BiY2O2 (#64) (temperature: 300, bands: hse06) was studied in Boltzmann transport at a constant relaxation time (r2SCAN's bands fitted to HSE06's, with spin-orbit coupling), where its S (undoped, T = 300 K) equals 16 uV/K. Within Boltzmann transport at a constant relaxation time (r2SCAN's bands fitted to HSE06's, with spin-orbit coupling), La2GeS (#141) (temperature: 300, bands: hse06) is found to have a S (undoped, T = 300 K) of -4 uV/K. Within Boltzmann transport at a constant relaxation time (r2SCAN's bands fitted to HSE06's, with spin-orbit coupling), La3Ca2GeAs2N (#63) (temperature: 300, bands: hse06) is found to have a S (undoped, T = 300 K) of -3 uV/K. SnSrSb2 (#122) (temperature: 300, bands: hse06) was studied in Boltzmann transport at a constant relaxation time (r2SCAN's bands fitted to HSE06's, with spin-orbit coupling), where its S (undoped, T = 300 K) equals 131 uV/K. Within Boltzmann transport at a constant relaxation time (r2SCAN's bands fitted to HSE06's, with spin-orbit coupling), Ac2BiO2 (Cmce) (temperature: 300, bands: hse06) is found to have a S (undoped, T = 300 K) of 250 uV/K.